Computed values

gas-phase proton-transfer reaction Ti(OH)2Br2 + H2O → Ti(OH)3Br + HBr | ωB97M-V//ωB97X-D3(BJ) | Eckart tunneling factor at the highest transition state (100 °C): 1.3 | Eckart tunneling factor at the highest transition state (200 °C): 1.2 | Eckart tunneling factor at the highest transition state (300 °C): 1.1 | Eckart tunneling factor at the highest transition state (400 °C): 1.1
the gas-phase ligand exchange Co(tmeda)Cl2 + SiH2Cl2 → CoH(tmeda)Cl + SiHCl3, tmeda: tetramethylethylenediamine | ωB97M-V//ωB97X-D3(BJ) | Eckart tunneling factor at the highest transition state (100 °C): 1 | Eckart tunneling factor at the highest transition state (200 °C): 1 | Eckart tunneling factor at the highest transition state (300 °C): 1 | Eckart tunneling factor at the highest transition state (400 °C): 1
gas-phase proton-transfer reaction SiBr3F + HF → SiBr2F2 + HBr | ωB97M-V//ωB97X-D3(BJ) | Eckart tunneling factor at the highest transition state (100 °C): 1 | Eckart tunneling factor at the highest transition state (200 °C): 1 | Eckart tunneling factor at the highest transition state (300 °C): 1 | Eckart tunneling factor at the highest transition state (400 °C): 1
Ga(CH3CH)(C2H5)2 + OH abstraction channel of the gas-phase O + Ga(C2H5)3 reaction | ωB97M-V//ωB97X-D3(BJ) | Eckart tunneling factor at the highest transition state (100 °C): 1 | Eckart tunneling factor at the highest transition state (200 °C): 1 | Eckart tunneling factor at the highest transition state (300 °C): 1 | Eckart tunneling factor at the highest transition state (400 °C): 1
the gas-phase ligand exchange PtH(MeCp)(CH3)2 + AlH3 → PtH2(MeCp)(CH3) + AlH2(CH3) | ωB97M-V//ωB97X-D3(BJ) | Eckart tunneling factor at the highest transition state (100 °C): 1.1 | Eckart tunneling factor at the highest transition state (200 °C): 1 | Eckart tunneling factor at the highest transition state (300 °C): 1 | Eckart tunneling factor at the highest transition state (400 °C): 1
gas-phase proton-transfer reaction MoHCl4 + H2 → MoH2Cl3 + HCl | ωB97M-V//ωB97X-D3(BJ) | Eckart tunneling factor at the highest transition state (100 °C): 1.5 | Eckart tunneling factor at the highest transition state (200 °C): 1.3 | Eckart tunneling factor at the highest transition state (300 °C): 1.2 | Eckart tunneling factor at the highest transition state (400 °C): 1.1
gas-phase protolysis Nb((CH3)3CN)(N(CH3)2)3 + (CH3)2NNH2 → Nb(CH3N(CH3)NH)((CH3)3CN)(N(CH3)2)2 + HN(CH3)2 | ωB97M-V//ωB97X-D3(BJ) | Eckart tunneling factor at the highest transition state (100 °C): 2 | Eckart tunneling factor at the highest transition state (200 °C): 1.5 | Eckart tunneling factor at the highest transition state (300 °C): 1.4 | Eckart tunneling factor at the highest transition state (400 °C): 1.3
gas-phase oxidative addition NbHCp2 + NH3 → NbH2(NH2)Cp2 | ωB97M-V//ωB97X-D3(BJ) | Eckart tunneling factor at the highest transition state (100 °C, singlet path): 3.4 | Eckart tunneling factor at the highest transition state (200 °C, singlet path): 2 | Eckart tunneling factor at the highest transition state (300 °C, singlet path): 1.6 | Eckart tunneling factor at the highest transition state (400 °C, singlet path): 1.4